Task: estimate the CCSD(T)-corrected RPA+rSE//r2SCAN+rVV10 result for H2O adsorbed on amorphous SiO2 with 2.1 OSiMe3 and 2.1 OH per nm² (coverage 0.69 per nm², intact) (remark: not checked against measurements; distant slab atoms move, so it may depend on the cell's size; one small patch, and a learned potential made the glass; the surface is metastable, as it has a lower form).
Answer: E_ads (negative for stable adsorption) -0.56 eV